Computed values

When ZrNb2SnH6 (I4/mmm) is calculated with linear response in r²SCAN, the electron-phonon coupling λ is 0.72.
When ZrTi3O8 (Pc) is calculated with HSE06, the net moment is 0.00 μB/atom.
We ran r2SCAN on infinite-layer LaPdO2 and found that its volume is 14.3 Å³/atom.
When Zn3BeSe4 (I-42m) (temperature: 300) is calculated with Boltzmann equation in r²SCAN, the mean lattice thermal conductivity in r2SCAN at 300 K is 15.2 W/(m K), the lattice thermal conductivity in its worst direction at 300 K by the Boltzmann equation in r2SCAN is 14.63 W/(m K), the ratio of the best direction's lattice thermal conductivity to the worst's at 300 K by the Boltzmann equation in r2SCAN is 1.06, the mean width of the phonons, as a share of their frequency, at 300 K by the Boltzmann equation in r2SCAN is 0.67 % and the share of the lattice thermal conductivity that is tunnelling between modes at 300 K by the Boltzmann equation in r2SCAN is 0.72 %.
When BaNbO2N (P4mm) is calculated with r²SCANh, the energy of formation is -2.54 eV/atom.
We ran Boltzmann equation in PET-MAD, on a structure that the potential relaxed and DFT didn't on KCaCrO4F (P2_1/c) (temperature: 300) and found that its mean width of the phonons, as a share of their frequency, at 300 K by the Boltzmann equation in a learned potential is 15.67 %.
When RbTlZnSiTe4 (I222) is calculated with HSE06, the calculated band gap is 2.17 eV.
We ran r2SCAN on La2Pt2O7 (Fd-3m) and found that its volume is 13.4 Å³/atom.
We ran r²SCAN+U on LiCo4GaO8 (R-3m) and found that its density is 5.72 g/cm³ and its energy above competing phases is 21 meV/atom.
We ran r2SCAN on pyrochlore lanthanum dititanate (Fd-3m) and found that its shear modulus is 94 GPa and its Young's modulus is 243 GPa.
We ran r2SCAN on a (110) slab of ReSi2 (rhenium disilicide) (I4/mmm) and found that its surface energy is 0.34 J/m2.
When KBaP (Pnma) is calculated with r²SCAN+rVV10, the bulk modulus is 27 GPa.
We ran r2SCAN on the (210) surface of PtS2 (Fd-3m) and found that its surface energy is 1.01 J/m2.
We ran r²SCAN+rVV10 on YOI (yttrium oxyiodide) (Imm2) and found that its energy of formation is -2.94 eV/atom.
When the (210) surface of PdSbAs (P213) is calculated with r2SCAN, the work function is 4.54 eV.
When Al2SiS (I-42d) is calculated with HSE06, the net moment is 0.00 μB/atom.